Calculated properties

Cs2NaHoI6 [I4/m] | r2SCAN+rVV10 | energy of formation -1.7 eV/atom
ScNiCu2 [I-4m2] | DFT-r2SCAN | states at the Fermi level per eV per atom of its element (Sc 3d) 0.55 | states at the Fermi level per eV per atom of its element (Ni 3d) 0.29 | states at the Fermi level per eV per atom of its element (Cu 3d) 0.059